Q: What does r²SCAN give for ScRu2Al [P4/mmm]?
A: The density is 7.72 g/cm³, the energy above competing phases is 8 meV/atom, the cohesive energy is 5.68 eV/atom and the states at Fermi level is 0.87 per eV per atom.

Q: What does r²SCAN give for BaI2 [P-62m]?
A: The electronic permittivity is 4.05, the lowest optical vibration at Γ is 32 cm⁻¹, the highest vibration at Γ, with the longitudinal shift is 125 cm⁻¹ and the mean frequency of the polar vibrations is 42 cm⁻¹.

Q: What does vdW-DF-cx give for ZnIn2Se2S2 [C2]?
A: The magnetic moment is 0.00 μB/atom.

Q: What does r²SCAN give for Lu2TcAg [P4/mmm]?
A: The volume is 20.4 Å³/atom.

Q: What does a calculation of effective masses (r2SCAN on HSE06's structure, without spin-orbit coupling) give for K2Mg3SiP4 [C222]?
A: The hole mass in the lightest direction is 0.64 mₑ, the hole mass in the heaviest direction is 1.31 mₑ, the holes' distance to the next band at their edge is 0.26 eV, the electrons' least distance to the next band, among the states near their edge is 1.05 eV, the holes' least distance to the next band, among the states near their edge is 0.21 eV and the distance from the electrons' edge to the other spin's is 0.00 eV.

Task: estimate the r²SCAN result for BaSr2Br5Cl [Pm].
Answer: magnetic moment 0.00 μB/atom

Q: What does r2SCAN+rVV10 give for CdBrF [P4/nmm]?
A: The magnetic moment is 0.00 μB/atom.

Task: estimate the PBEsol result for RaSr2Ca [P4/mmm].
Answer: volume 52.5 Å³/atom

Task: estimate the r²SCAN result for Ca2N [P-3m1].
Answer: formation energy -0.89 eV/atom

Q: What does r²SCAN give for Pa3Sb4 [I-43d]?
A: The density is 10.04 g/cm³, the energy above competing phases is -48 meV/atom, the cohesive energy is 4.85 eV/atom and the states at Fermi level is 1.42 per eV per atom.

Task: estimate the Boltzmann equation in r2SCAN result for YScS3 [Pnma] (temperature: 300).
Answer: mean lattice thermal conductivity in r2SCAN at 300 K 2.1 W/(m K), lattice thermal conductivity in its worst direction at 300 K by the Boltzmann equation in r2SCAN 1.89 W/(m K), ratio of the best direction's lattice thermal conductivity to the worst's at 300 K by the Boltzmann equation in r2SCAN 1.21, mean width of the phonons, as a share of their frequency, at 300 K by the Boltzmann equation in r2SCAN 2.4 % and share of the lattice thermal conductivity that is tunnelling between modes at 300 K by the Boltzmann equation in r2SCAN 17 %

Q: What does HSE06 give for Na2TiAs2 [Ibam]?
A: The calculated least direct gap is 0.83 eV.

Task: estimate the PBEsol result for Sr2Pd2GeP [P-6m2].
Answer: magnetic moment 0.00 μB/atom

Q: What does HSE06 give for beta-SbO2 [C2/c]?
A: The calculated band gap is 3.58 eV.
In the lab, SbO2 (phase not stated) shows an optical gap of 2.95 eV (UV spectroscopy).

Task: estimate the r²SCAN result for Zn(N3)2 [I-42d].
Answer: magnetic moment 0.00 μB/atom

Q: What does G₀W₀@r2SCAN give for Zn3InGaS5 [R3m] (start: r²SCAN)?
A: The least direct gap by G0W0 from r2SCAN is 2.36 eV and the excess of the least direct gap over the band gap by G0W0 from r2SCAN is 0.84 eV.